First-principles data

crystal & space group & case & theory & remark & result \\
\hline
Y-doped wurtzite Ga0.75Sc0.25N with Y on 8.33% of cation sites & - & cell and ions relaxed to zero stress, single Ga32Sc12Y4N48 SQS cell & r²SCAN+rVV10 & not checked against measurements & static dielectric tensor component ε11 = ε22 at constant strain (3 ∥ c) 10.93; static dielectric tensor component ε33 at fixed strain 13.98 \\
clean W(110) vs. amorphous SiO2 with 4.1 OH/nm² & - & initial uptake of tetrakis(ethylmethylamido)hafnium after the inhibitor butanal (100 Pa; a full layer wherever it stays), precursor partial pressure 10 Pa & transition-state theory on optB88-vdW//r²SCAN+rVV10 (no better than guessing on published processes) & r2SCAN+rVV10 missed its lab check on sticking probabilities; first steps on ideal surfaces, not a film's selectivity; one patch of a glass that a learned potential made; the slab has a lower form; this approach missed its lab check on selectivity; uptake on SiO2 may be too high; uptake on W(110) may be too high & lg of the substrate-to-substrate uptake rate ratio, W(110) divided by SiO2, T = 150 °C -24.1; lg of the substrate-to-substrate uptake rate ratio, W(110) divided by SiO2, T = 250 °C -21.6; lg of the substrate-to-substrate uptake rate ratio, W(110) divided by SiO2, T = 350 °C -19.9 \\
gas-phase dissociative ionization e⁻ + SiEtF2 → SiEtF + F⁺ + 2 e⁻ & - & - & ωB97M-V//ωB97X-D3(BJ) & not checked against measurements & thermochemical threshold at 0 K 22.47 eV \\
hydroxylated (001) face of monoclinic-phase HfO2 bearing 7.6 bridging OH groups per square nanometer & - & C atom (in C6H16HfN2; bonded to 3 H and N; one of 2 alike) of the adsorbed product of the step O-H* + O-Hf(NEtMe)3* → (O)2Hf(NEtMe)2* + HNEtMe (earlier: Hf(NEtMe)4 binds at O-H and loses NEtMe as HNEtMe), at a coverage of 0.95/nm² & r²SCAN ΔSCF on r²SCAN+rVV10 geometries & its lab check passed, but had no case like this; the product may have lower forms & C 1s core ionization energy (relative to the vacuum level of the surface with no adsorbate, calibrated using one experimental peak) 290.43 eV \\
silver in place of an tantalum atom in amorphous Ru37Ta37N26 & - & average over sites & RPBE on r²SCAN geometries & not checked against measurements; a learned potential made the glass; only 2 sites gave a value; sites were chosen for an easy hop of the host's atom & vacancy exchange barrier with a neighboring Ta vacancy 0.25 eV \\
splitting of a free InBr3 molecule into neutral InBr2 and Br fragments & - & - & CCSD(T)//ωB97X-D3(BJ) & not checked against measurements & 0 K bond dissociation energy 3.15 eV \\
gas-phase reaction Si(CH3)3(NHSi(CH3)3) + SiH(NH2)3 → SiH(CH3)3 + Si(CH3)3(NHSi(NH2)3) & - & second reactant: a molecular model of a hydride on nitride; surface modeled: silicon nitride & transition-state theory with Eckart tunneling on r²SCAN-D4//ωB97X-D3(BJ) & not checked against measurements & log10 k at 100 °C (high-pressure limit, k in cm³ molecule⁻¹ s⁻¹) -36.2; log10 k at 200 °C (high-pressure limit, k in cm³ molecule⁻¹ s⁻¹) -32.2; log10 k at 300 °C (high-pressure limit, k in cm³ molecule⁻¹ s⁻¹) -29.7; log10 k at 400 °C (high-pressure limit, k in cm³ molecule⁻¹ s⁻¹) -27.8 \\
hafnium zirconate & Pc, monoclinic & gallium-for-hafnium substitution, polar orthorhombic phase, Hf and Zr in alternate (001) planes, charge +1, spin 1, about C1 symmetry, nucleus: Zr with 7 O at 2.02 to 2.35 Å, 2.35 Å from the atom with the most spin & r²SCAN on HSE06 geometries & a lower, rearranged state exists & quadrupolar coupling constant of ⁹¹Zr -40.7 MHz; net unpaired spin inside the atomic Voronoi polyhedron -0.011 electrons \\
Si(111) covered by 1 ML H (one per top Si atom) & - & etch step (*Si)Si(OH)3 + H2O(g) → *SiH + Si(OH)4(g) (H2O breaking the last Si-Si back bond), 1.15 nm² supercell & transition-state theory on ωB97M-V//r²SCAN+rVV10 with a CCSD(T) cluster correction & r2SCAN+rVV10 missed its lab check on barriers; the reference surface relaxed to a lower form & base-10 logarithm of the forward rate per unoccupied site in s⁻¹, from the gas at 1 Torr, 25 °C -17.2; base-10 logarithm of the forward rate per unoccupied site in s⁻¹, from the gas at 1 Torr, 250 °C -9.0; base-10 logarithm of the forward rate per unoccupied site in s⁻¹, from the gas at 1 Torr, 600 °C -4.6; log10 of the rate constant (s⁻¹) from the adsorbed state at 25 °C -13.1; log10 of the rate constant (s⁻¹) from the adsorbed state at 250 °C -2.3; log10 of the rate constant (s⁻¹) from the adsorbed state at 600 °C 3.5 \\
free pair of neutral lithium and titanium atoms & - & lowest state found, referenced to the free atoms & scalar-relativistic MP2 & not checked against measurements & E_int at R = 2.2 Å 0.257 eV \\
α-cristobalite SiO2(101) surface with 4.9 single silanol groups per nm² & - & C atom (in a molecule with no bond to the surface; bonded to H, O and C) of intact adsorbed MeCHO, at a coverage of 0.61/nm² & r²SCAN on r²SCAN+rVV10 geometries & at best metastable, as a reacted form is lower; less sure, as electrons probably drifted into a level that the hole pulls down & Bader atomic charge q(C) in the core-hole final state, hole charge counted 0.00 e; Bader electrons gained by the adsorbate upon core-hole creation (overestimates the charge transfer) 0.21 \\
amorphous In-Ga-Zn oxide (In:Ga:Zn = 4:2:3) & - & In atom (bonded to 5 O; 2.93 Å from the defect) at interstitial H (charge -1; as H on metal; nearest metals In at 1.8 Å, Zn at 1.8 Å, Ga at 2.8 Å, In at 2.9 Å and Zn at 3.0 Å) & r2SCAN meta-GGA & not checked against measurements; a learned potential made the glass; usually not the lowest form at this charge; without the cell's charged background, about 0.2 eV higher per unit of positive charge; with the core hole its sign may differ & ΔEB(In 1s, initial state) with respect to the pristine-film In average 0.36 eV; In 1s BE shift (initial state only, same atom, defective minus pristine) -0.04 eV \\